First-principles data

When the reaction H2O(g) → OH* + H* (dissociative adsorption) at the two atoms of one dimer (bare Ge and bare Ge) on otherwise H-saturated Si(001)(2×1) (slab model with a 2.36 nm² lateral cell) is calculated with transition-state theory on r²SCAN+rVV10 (remark: this method missed its lab check on barriers), the log10 of the surface reaction rate constant in s⁻¹, starting from the adsorbed state, at 800 °C is 9.5 and the log10 of the surface reaction rate constant in s⁻¹, starting from the adsorbed state, at 1000 °C is 9.9.

We ran transition-state theory on rev-vdW-DF2//r²SCAN+rVV10 on the reaction N-H* + AlMe2(OiPr) → N-AlMe(OiPr)* + CH4 (first ligand exchange) on Si(100)-(2×1), with one NH2 and one H on each dimer, and every NH2 on the same side of the row (1.18 nm² cell) (remark: r2SCAN+rVV10 missed its lab check on barriers) and found that its base-10 logarithm of the forward reaction rate constant (s⁻¹) from the adsorbed complex at 100 °C is -0.4, its base-10 logarithm of the forward reaction rate constant (s⁻¹) from the adsorbed complex at 200 °C is 2.4, its base-10 logarithm of the forward reaction rate constant (s⁻¹) from the adsorbed complex at 300 °C is 4.2 and its base-10 logarithm of the forward reaction rate constant (s⁻¹) from the adsorbed complex at 400 °C is 5.5.

We ran transition-state theory on ωB97M-V//r²SCAN+rVV10 with a CCSD(T) cluster correction on the reaction O-H* + Si(nPr)Cl3 → O-SiCl3* + C3H8 (first ligand exchange) on amorphous SiO2 with 4.1×10¹⁴ OH/cm² (slab model with a 1.45 nm² lateral cell) (remark: r2SCAN+rVV10 missed its lab check on barriers; one patch of a glass that a learned potential made) and found that its log10 of the surface reaction rate constant in s⁻¹, starting from the adsorbed state, at 300 °C is -7.3 and its log10 of the surface reaction rate constant in s⁻¹, starting from the adsorbed state, at 400 °C is -4.4.